According to ωB97M-V//r²SCAN+rVV10, the etch step (*O)2SiF2 + CF3(g) → (*O)SiF2• + *OCF3 (CF3• breaking the Si-O back bond, from the O side; once the site has reacted with 1 HF) on a-SiO2 with 4.1 F/nm² (initial Si site coordination: 2 F at 1.56/1.57 Å + 2 O at 1.60/1.60 Å, A_cell = 1.45 nm²) (remark: r2SCAN+rVV10 missed its lab check on barriers; one patch of a glass that a learned potential made; one site of one small amorphous model; semilocal DFT tends to lower or remove radicals' barriers; the surface is metastable, as it has a lower form) has an activation energy from the adsorbed state of 3.69 eV, an activation energy of the reverse reaction of 2.41 eV and an overall activation energy, taken as the largest climb from any state to a later one of 3.69 eV.
According to r²SCAN+rVV10, the etch step (*Ge)SiCl3 + H(g) → *Ge• + SiHCl3(g) (H• breaking the last Si-Ge back bond, from the Si side) on Ge(111), with one H on each top Ge atom (1.25 nm² cell) (remark: this method missed its lab check on barriers; no saddle was found; semilocal DFT tends to lower or remove radicals' barriers) has a forward activation energy, relative to the initial state (IS) of 0.00 eV and an effective barrier including desorption, defined as the largest rise from any state to a later state of 0.31 eV.
According to r²SCAN+rVV10, the etch step (*Si)(*SiH)Si(OH)2 + H2O(g) → (*Si)Si(OH)3 + *SiH2 (H2O breaking the Si-Si chain bond; once the site has reacted with 1 H2O) on (110) surface of silicon with every outermost atom terminated by a single hydrogen atom (in-plane cell area of 1.25 nm²) (remark: this method missed its lab check on barriers) has an activation energy from the adsorbed state of 1.63 eV, a barrier height relative to the separated reactants of 1.14 eV and a reverse barrier height of 1.48 eV.